## tetragonal zirconium oxysulfide
PET-OMAD-S (machine-learned potential) results
isotropic shear modulus μ (Hill approximation): 90.56 GPa
aggregate Young's modulus Y (VRH): 231.9 GPa
elastic tensor component C11: 280.8 GPa
elastic tensor component C12: 129.5 GPa
elastic tensor component C13: 116.5 GPa
elastic tensor component C33: 298.3 GPa

## InAl4N3As2 in R3m, in the InGa4N3As2 lattice
DFT (PBEsol) results
density of states N(E) averaged over approximately EF ± 0.2 eV: 0.144 states/eV per atom

## Ge2Sn3S4Se6 in P3m1
evGW0@r2SCAN results
calculated bandgap: 0.77 eV

## AlB2-type manganese diboride, +1.5% [1-100] uniaxial strain, lateral dimensions fixed
EV93 results
magnetic moment per atom: 0.00 μB/atom
expt.: unstrained MnB2 (AlB2 type, P6/mmm): saturation moment per atom = 0.0833 μB (bulk magnetic measurements)

## KNa3TiS4 in P-43m
PET-MAD-S 1.6+D3(BJ) (machine-learned potential) results
remark: without LO-TO splitting
top zone-centre optical mode: 414 1/cm

## YPd2Al in P63/mmc
DFT (PBEsol) results
cell volume per atom: 18.3 Å^3/atom

## Cd5SnS4Te2 in P3m1
DFT (r2SCAN) results
mh* (harmonic average over directions): 0.336 m0

## CdGaSbTe in R3m
PET-MAD-S 1.6 (machine-learned potential) results
isotropic shear modulus μ (Hill approximation): 20.73 GPa
aggregate Young's modulus Y (VRH): 53.27 GPa
elastic tensor component C11: 70.30 GPa
elastic tensor component C12: 25.34 GPa
elastic tensor component C13: 24.07 GPa
elastic tensor component C33: 85.27 GPa

## ordered InP0.8Sb0.2 in I-4, in the In5As4Sb lattice
PBEsol+D3(BJ) results
remark: doubtful: the gap is so narrow that the bands may be crossed or inverted
calculated bandgap: 0.04 eV

## Co2FeSi in Fm-3m, biaxially strained by +1.5% in the (001) plane
r2SCAN+SOC results
magnetic moment per atom: 1.50 μB/atom
expt.: unstrained Co2FeSi (L2_1, Fm-3m): saturation moment per atom = 1.5 μB (5 K, bulk, prepared at 1000 C)

## PtRhB2 in I-4m2, at a pressure of 4.5 GPa
HISS+SOC results
cell volume per atom: 12.8 Å^3/atom

## ordered Co2Ge0.5Si0.5 in P4/mmm
DFT (r2SCAN) results
magnetic moment per atom: 0.46 μB/atom